DFT results

Compound; System; Method; Mo Bader charge (ground state) [e]; Mo Bader charge (core-hole state, incl. hole charge) [e]
pristine Mo(110); "surface Mo atom (bonded to H and 10 Mo, and to C of the adsorbate; level with the adsorbate-free surface's top heavy atom) beside intact adsorbed MeCHO, θ = 0.89 nm⁻²"; r²SCAN on r²SCAN+rVV10 geometries; 0.12; -0.31